First-principles data

Compound & Symmetry & System & Functional & Enthalpy of formation [eV atom⁻¹] \\
\hline
Ga1 La1 Si1 & I4_1md & - & r²SCAN+rVV10 & -0.83 \\
Ba8Sr8Ga16O39(O2) & P1 & no spin & r2SCAN meta-GGA & -2.51 \\